DyCu2In (space group No. 225) was studied in PBEsol, quasi-harmonic to first order, where its direction-averaged linear CTE at 300 K from PBEsol equals 16.1 ppm/K, its mean linear CTE (300–1000 K, PBEsol) equals 16.4 ppm/K, its thermodynamic Gruneisen parameter γ_th from PBEsol at T = 300 K equals 2.02 and its PBEsol thermal pressure coefficient at 300 K equals 4.73 MPa/K. Mg5Rh8As3 (space group No. 221) was studied in PBEsol, quasi-harmonic to first order, where its direction-averaged linear CTE at 300 K from PBEsol equals 13.9 ppm/K, its mean linear CTE (300–1000 K, PBEsol) equals 14.6 ppm/K, its thermodynamic Gruneisen parameter γ_th from PBEsol at T = 300 K equals 2.32 and its PBEsol thermal pressure coefficient at 300 K equals 6.40 MPa/K. BeB2C2 (space group No. 59) was studied in PBEsol, quasi-harmonic to first order, where its direction-averaged linear CTE at 300 K from PBEsol equals 3.3 ppm/K, its mean linear CTE (300–1000 K, PBEsol) equals 5.7 ppm/K, its thermodynamic Gruneisen parameter γ_th from PBEsol at T = 300 K equals 0.68 and its PBEsol thermal pressure coefficient at 300 K equals 1.64 MPa/K. PaRhSn (space group No. 216) was studied in PBEsol, quasi-harmonic to first order, where its direction-averaged linear CTE at 300 K from PBEsol equals 9.1 ppm/K, its mean linear CTE (300–1000 K, PBEsol) equals 9.4 ppm/K, its thermodynamic Gruneisen parameter γ_th from PBEsol at T = 300 K equals 2.07 and its PBEsol thermal pressure coefficient at 300 K equals 3.69 MPa/K. CaC2-type lanthanum carbide was studied in PBEsol, quasi-harmonic to first order, where its direction-averaged linear CTE at 300 K from PBEsol equals 9.3 ppm/K, its mean linear CTE (300–1000 K, PBEsol) equals 10.2 ppm/K and its thermodynamic Gruneisen parameter γ_th from PBEsol at T = 300 K equals 1.35. Within PBEsol, quasi-harmonic to first order, ThSbTe (space group No. 129) is found to have a direction-averaged linear CTE at 300 K from PBEsol of 10.2 ppm/K, a mean linear CTE (300–1000 K, PBEsol) of 10.4 ppm/K, a thermodynamic Gruneisen parameter γ_th from PBEsol at T = 300 K of 1.67 and a PBEsol thermal pressure coefficient at 300 K of 2.37 MPa/K. Ge2P (space group F-43m) was studied in PBEsol, quasi-harmonic to first order, where its direction-averaged linear CTE at 300 K from PBEsol equals 6.2 ppm/K, its mean linear CTE (300–1000 K, PBEsol) equals 6.8 ppm/K, its thermodynamic Gruneisen parameter γ_th from PBEsol at T = 300 K equals 0.57 and its PBEsol thermal pressure coefficient at 300 K equals 0.99 MPa/K. Li2PrBr3 (space group No. 160) was studied in PBEsol, quasi-harmonic to first order, where its direction-averaged linear CTE at 300 K from PBEsol equals 32.2 ppm/K and its thermodynamic Gruneisen parameter γ_th from PBEsol at T = 300 K equals 1.93. DyRhBi (space group No. 62) was studied in PBEsol, quasi-harmonic to first order, where its direction-averaged linear CTE at 300 K from PBEsol equals 11.9 ppm/K, its mean linear CTE (300–1000 K, PBEsol) equals 12.1 ppm/K, its thermodynamic Gruneisen parameter γ_th from PBEsol at T = 300 K equals 1.99 and its PBEsol thermal pressure coefficient at 300 K equals 3.75 MPa/K. Ac4Sn3 (space group No. 220) was studied in PBEsol, quasi-harmonic to first order, where its direction-averaged linear CTE at 300 K from PBEsol equals 11.0 ppm/K, its mean linear CTE (300–1000 K, PBEsol) equals 10.8 ppm/K, its thermodynamic Gruneisen parameter γ_th from PBEsol at T = 300 K equals 1.28 and its PBEsol thermal pressure coefficient at 300 K equals 1.46 MPa/K. TiP2S6 (space group No. 43) was studied in PBEsol, quasi-harmonic to first order, where its direction-averaged linear CTE at 300 K from PBEsol equals 11.6 ppm/K, its mean linear CTE (300–1000 K, PBEsol) equals 12.5 ppm/K, its thermodynamic Gruneisen parameter γ_th from PBEsol at T = 300 K equals 0.23 and its PBEsol thermal pressure coefficient at 300 K equals 0.30 MPa/K. Within PBEsol, quasi-harmonic to first order, Li3BrCl2 (space group No. 164) is found to have a direction-averaged linear CTE at 300 K from PBEsol of 48.8 ppm/K, a thermodynamic Gruneisen parameter γ_th from PBEsol at T = 300 K of 2.04 and a PBEsol thermal pressure coefficient at 300 K of 4.46 MPa/K. Within PBEsol, quasi-harmonic to first order, Ni3RuAl4 (space group No. 229) is found to have a direction-averaged linear CTE at 300 K from PBEsol of 10.8 ppm/K, a mean linear CTE (300–1000 K, PBEsol) of 11.8 ppm/K, a thermodynamic Gruneisen parameter γ_th from PBEsol at T = 300 K of 1.90 and a PBEsol thermal pressure coefficient at 300 K of 5.81 MPa/K. Zr3O (space group R-3c) was studied in PBEsol, quasi-harmonic to first order, where its direction-averaged linear CTE at 300 K from PBEsol equals 6.7 ppm/K, its mean linear CTE (300–1000 K, PBEsol) equals 7.4 ppm/K and its thermodynamic Gruneisen parameter γ_th from PBEsol at T = 300 K equals 1.31. Pd2Ga (space group No. 62) was studied in PBEsol, quasi-harmonic to first order, where its direction-averaged linear CTE at 300 K from PBEsol equals 12.1 ppm/K, its mean linear CTE (300–1000 K, PBEsol) equals 12.5 ppm/K, its thermodynamic Gruneisen parameter γ_th from PBEsol at T = 300 K equals 2.26 and its PBEsol thermal pressure coefficient at 300 K equals 6.30 MPa/K. Sc2Ni2Sn (space group No. 127) was studied in PBEsol, quasi-harmonic to first order, where its direction-averaged linear CTE at 300 K from PBEsol equals 12.9 ppm/K, its mean linear CTE (300–1000 K, PBEsol) equals 13.5 ppm/K, its thermodynamic Gruneisen parameter γ_th from PBEsol at T = 300 K equals 1.78 and its PBEsol thermal pressure coefficient at 300 K equals 4.32 MPa/K.